formula; symmetry; case; method; remark; result
Ti3NbVO11; No. 11; -; r2SCAN+rVV10; -; volume per atom 11.6 Å³ per atom
Ti3Cr2Ge3; P63/mcm; (0001) surface; DFT (r2SCAN); -; WF 3.98 eV
SrEr2Te4; No. 166; carriers: electrons; hybrid DFT (HSE06); without spin-orbit coupling; HSE06 minimum same-k energy spacing from the lowest conduction band to the next near the conduction band minimum (up to 5 eV) 0.62 eV
Hf3TiGe7TcF32; No. 8; -; r2SCAN+rVV10; the magnetic order is undecided; magnetization M 0.11 μB per atom
Mg3Cu2Al; No. 227; -; DFT (r2SCAN); -; ΔE_f -0.20 eV per atom
AgZr7S14; No. 147; -; r2SCAN+rVV10; -; volume per atom 22.7 Å³ per atom
MgIn2SiP4; Pc; -; hybrid DFT (HSE06); -; "theoretical minimum direct band gap 2.05 eV; bandgap calculated with spin–orbit coupling (SOC) 2.05 eV"
ordered Ta0.5Nb0.5Au; No. 99; -; DFT (r2SCAN); -; incompressibility 196 GPa